DFT results

formula; symmetry; case; method; remark; (2-/1-) double acceptor level above the valence band [eV]; (2-/1-) double acceptor level below the conduction band [eV]
zinc-blende GaAs; F-43m, no. 216; defect pair of a tin-on-gallium substitution and a gallium-site vacancy, total spin moment of 1 μB in the -1 charge state and 0 μB in the -2 charge state; DFT (r2SCAN); "depends on the cell's size; this method missed its lab check"; 0.37; 0.59